{"compound": "VRuFePt", "space_group": "Pmmm", "system": "neutral Fe-on-Ru antisite defect, relative to the pure elements, supercell of 32 atoms", "method": "PET-OMat-S (machine-learned potential)", "formation energy [eV]": 0.09}
{"compound": "TiAg4(100) slab", "space_group": "I4/m", "system": "thickness t = 6.4 Å", "method": "r²SCAN+SOC", "remark": "doubtful: it includes the strain energy of another functional's geometry", "surface energy [J/m2]": 1.64}
{"compound": "Nb3B2", "space_group": "P4/mbm", "system": "Cd substitutional on Nb (12-fold site), on 1 of 18 sublattice sites", "method": "HSE06 hybrid DFT", "density of states within about 0.4 eV of the Fermi level [states/eV per atom]": 0.254}
{"compound": "KRhTe2", "space_group": "P-3m1", "system": "(10-10) surface, 10.6 Å film", "method": "DFT (PBEsol)", "remark": "doubtful: the gap is so narrow that the bands may be crossed or inverted", "calculated smallest direct gap [eV]": 0.155}
{"compound": "InGa2P2Sb(010) slab", "space_group": "Cm", "system": "thickness t = 8.2 Å", "method": "DFT (PBEsol)", "surface energy [J/m2]": 0.63}
{"compound": "Ba2YMoO6", "space_group": "Fm-3m", "system": "Sc substitutional on Y, on 1 of 4 sublattice sites", "method": "HSE06 hybrid DFT", "density of states within about 0.4 eV of the Fermi level [states/eV per atom]": 0.323}
{"compound": "V3Mo5", "space_group": "P4/mmm", "system": "Ti substitutional on vanadium (site 2 of 2), x_Ti = 16.7%", "method": "DFT (PBEsol)", "density of states within about 0.4 eV of the Fermi level [states/eV per atom]": 0.686}
{"compound": "WSnS3Se", "space_group": "Imm2", "system": "(110) surface, 5.1 Å film", "method": "DFT-LDA", "work function [eV]": 5.27}